Calculated properties

* Mo₃P [I4̄2m]: RPBE//rev-vdW-DF2 (remark: not checked against measurements) formation free energy at 200 °C with harmonic phonons, referenced to solid Mo and black phosphorus -0.352 eV atom⁻¹, formation free energy at 300 °C with harmonic phonons, referenced to solid Mo and black phosphorus -0.352 eV atom⁻¹, formation free energy at 400 °C with harmonic phonons, referenced to solid Mo and black phosphorus -0.353 eV atom⁻¹